Computed values

| formula | symmetry | theory | remark | net magnetic moment [μB/atom] |
|---|---|---|---|---|
| Sc5Si4 | Pnma | r2SCAN | the magnetic order is undecided | 0.1 |
| CrHf2N4 | Fd-3m | r2SCAN | - | 0.0 |
| KSr2HfTi2ON5 | P4/nmm | r2SCAN | - | 0.0 |
| WCl2F2 | Immm | r2SCAN+rVV10 | - | 0.0 |
| Cu5Sb2 | R-3m | r2SCAN | - | 0.0 |
| ScMnCo | Imma | r2SCAN | - | 1.2 |
| Na3LaAs2 | P-3m1 | r2SCAN | - | 0.0 |
| ScTi2GeN2 | P63mc | r2SCAN | - | 0.0 |